| formula | system | functional | remark | ¹¹⁵In quadrupole coupling C_Q (eQV_zz/h) [MHz] |
|---|---|---|---|---|
| amorphous InGaZnO4 quenched at 270 K/ps | In atom (bonded to 6 O; 3.80 Å from the defect) at an O vacancy (charge 0; the missing O was bonded to 1 In, 2 Ga and 1 Zn; nearest metals In at 1.2 Å, Ga at 1.7 Å, Ga at 2.3 Å, Zn at 2.6 Å and In at 3.6 Å) | HSE06 on r2SCAN geometries | such values missed their lab check, which had only other elements; a learned potential made the glass | -204 |